First-principles data

At the r2SCAN+SOC level, holes in beta-MgCl2 (P-3m1) shows a Seebeck coefficient S at T = 600 K and doping concentration 1e+18 cm⁻³ of 696 μV/K, a Seebeck coefficient S at T = 600 K and doping concentration 1e+19 cm⁻³ of 498 μV/K, a Seebeck coefficient S at T = 600 K and doping concentration 1e+20 cm⁻³ of 302 μV/K and a Seebeck coefficient S at T = 600 K and doping concentration 1e+21 cm⁻³ of 126 μV/K.